We ran r²SCAN on Mg2Ru3Ir2Si3 (R-3m) and found that its bulk modulus is 235 GPa.

We ran r2SCAN+rVV10 on Bi2 Hg1 Te3 (P-3m1) and found that its bulk modulus is 30 GPa.

We ran r²SCAN on Zr3Be5Zn (Amm2) and found that its bulk modulus is 122 GPa.

When K6 Mo4 O21 U2 (P-1) is calculated with r2SCAN+rVV10, the bulk modulus is 30 GPa.

We ran GGA-PBE on Ba1 Nd2 Ni1 O5 (Immm) and found that its bulk modulus is 120 GPa.

When Tl3SbTeSe2 (P212121) is calculated with r2SCAN+rVV10, the bulk modulus is 23 GPa.

We ran GGA-PBE on Re2Os2P (P63/mmc) and found that its bulk modulus is 336 GPa.

We ran r2SCAN+rVV10 on potassium tritelluride (Cmc21) and found that its bulk modulus is 17 GPa.

When CsRbBe2V2O8 (P-3m1) is calculated with r2SCAN+rVV10, the bulk modulus is 52 GPa.

We ran r²SCAN on Ir6 Mo1 W2 Zn1 (Pm) (non-spin-polarized) and found that its bulk modulus is 325 GPa.

We ran r²SCAN on Eu1 In4 La1 (P63/mmc) and found that its bulk modulus is 43 GPa.

We ran r2SCAN+rVV10 on tin tetrafluoride (I4/mmm) and found that its bulk modulus is 63 GPa.